crystal	case	functional	remark	O 1s binding energy shift in the initial-state approximation, relative to the O mean in the pristine film [eV]	initial-state oxygen 1s core-electron binding energy minus that of the same atom without the defect [eV]
amorphous mixed oxide of indium, gallium and zinc in the atomic proportions 1:4:1	O atom (bonded to 3 Ga; 3.12 Å from the defect) at an O vacancy holding two H (charge 0; as two H on metals; the missing O was bonded to 1 In, 1 Ga and 1 Zn; nearest metals Zn at 2.1 Å, Ga at 2.2 Å, In at 2.6 Å, Ga at 2.8 Å and Zn at 3.1 Å)	r²SCAN	not checked against measurements; a learned potential made the glass; with the core hole its sign may differ	0.40	0.33